* PtAgCu5Al [R3m], (11-20) surface, 6.2 Å film: DFT-r2SCAN work function 4.73 eV
* sodium manganese trichloride [R3̄]: DFT-HSE06 computed band gap 5.21 eV
* HC2N3 [Cmc21], (110) surface, 11.6 Å film: r2SCAN+D3(BJ)-ATM surface energy 0.45 J/m²
* Hf3Ti3GeSi2 [P-62m], (10-10) surface, 12.1 Å film: DFT-r2SCAN surface energy 2.55 J/m²
* Cu₃In [I4/mmm]: DFT-PBEsol density of states within about 0.4 eV of the Fermi level 0.279 states/eV per atom
* Y2Pd6Sb3 [P-62m], (10-10) surface, 13.1 Å film: DFT-HSE06 computed band gap 0.00 eV
* Co2Cu5 [R-3m]: MACE-MPA-0 (machine-learned potential) volume 11.7 Å³ per atom
* Mg₃Au₂Zn₂ [Cmmm]: DFT-HSE06 computed band gap 0.00 eV
* LaRhPF [P4/nmm], neutral fluorine vacancy (V_F), 32-atom host supercell: DFT-PBEsol density of states within about 0.4 eV of the Fermi level 0.504 states/eV per atom
* HfNbZn₂ [P4/mmm], scandium on the hafnium site (Sc_Hf), on 1 of 8 sublattice sites: DFT-PBEsol density of states within about 0.4 eV of the Fermi level 0.661 states/eV per atom
* In2Ga3P5 [I-4m2], neutral In vacancy, 30-atom cell: DFT-HSE06 computed widest gap near the Fermi level 1.581 eV, computed gap between filled and empty levels 0.000 eV; vs measured: Ga0.6In0.4P (alloy, F-43m): band gap 1.85 eV (approximate; 30-35 nm film made by In ion implantation of GaP(111) and annealing)
* LaPd [Pnma], zirconium on the lanthanum site (Zr_La), dopant: Zr, 25%: WC density of states within about 0.4 eV of the Fermi level 0.789 states/eV per atom
* CaCoB [P4/nmm]: DFT-r2SCAN volume 17.2 Å³ per atom
* KNaZnSe₂ [C2/c]: DFT-r2SCAN formation energy -1.14 eV per atom
* Sr₂Ca₂S₃O [Imm2]: DFT-r2SCAN formation energy -2.49 eV per atom
* Sc₂Pd₂Ga (100) [Immm], 6.4 Å thick layer: DFT-HSE06 density of states within about 0.2 eV of the Fermi level 0.551 states/eV per atom
* InGaAlP₃ (110) [Cmc2₁], 3.9 Å thick layer: HISS computed smallest direct gap 3.440 eV
* Si₅C [P2/m], neutral silicon self-interstitial (Siᵢ), 24-atom host supercell: DFT-PBEsol density of states within about 0.4 eV of the Fermi level 0.158 states/eV per atom
* Mn₄CrO₈ [C2/m], cobalt on the manganese site (Co_Mn) (site 2 of 3), on 1 of 8 sublattice sites: r2SCAN+rVV10 (remark: not the ground state) density of states within about 0.4 eV of the Fermi level 0.127 states/eV per atom, spin polarisation near the Fermi level -6.37 %, net spin moment of the cell 33.6 μB, largest spin moment on one atom 4.131 μB
* Sr2Au [Pnnm]: MS-PBEl (remark: doubtful: it includes the strain energy of another functional's geometry) formation energy -0.55 eV per atom
* La₃Rh₂AgIn₃ (101̄0) [P6̄2m], 6.5 Å thick layer: DFT-PBEsol computed band gap 0.00 eV
* Mn2AlSi [P4/mmm], (110) surface, 8.1 Å film: HISS computed band gap 0.00 eV
* Zr₃Ag₅, (110) slab, thickness ≈ 7 Å, Zn substituted for the outermost Ag: DFT-HSE06 density of states within about 0.2 eV of the Fermi level 0.512 states/eV per atom
* Sr2RhPtN [P4/mmm]: DFT-HSE06 density of states within about 0.4 eV of the Fermi level 0.224 states/eV per atom
* ZrPt₅Zn₄ (110) [P4/mmm], 8.2 Å thick layer: DFT-HSE06 work function 4.39 eV
* Zn₆SSe₂Te₃ [Cm], neutral zinc self-interstitial (Znᵢ), 24-atom cell, chemical potentials of the pure elements: DFT-PBEsol formation energy 2.01 eV
* magnesium orthogermanate [Imma], gallium on the germanium site (Ga_Ge), on 1 of 4 sublattice sites: r2SCAN+SOC (remark: doubtful) net spin moment of the cell 0.353 μB, largest spin moment on one atom 0.153 μB, largest orbital moment on one atom, in size 0.000 μB
* Cr₄SnS₈ (110) [F4̄3m], 10.6 Å thick layer: DFT-r2SCAN work function 5.11 eV
* Ta₅W₄Ru [P4/mmm]: DFT-r2SCAN computed band gap 0.00 eV
* Rh₂PdZn₃ [P4/mmm]: WC density of states within about 0.4 eV of the Fermi level 0.545 states/eV per atom
* lithium oxide [Fm3̄m], silver on the lithium site (Ag_Li), on 1 of 32 sublattice sites: DFT-HSE06 computed widest gap near the Fermi level 5.432 eV, computed gap between filled and empty levels 5.432 eV; vs measured: undoped Li2O (Fm-3m): band gap 8.0 eV (single crystal)
* Sc₃Mn₂PdGe₃ [Amm2]: DFT-PBEsol (remark: not the ground state) lattice constant a 3.850 Å, lattice constant b 11.25 Å, lattice constant c 6.652 Å, density 6.559 g/cm³, mean distance to the nearest neighbour 2.567 Å, shortest distance between two atoms 2.440 Å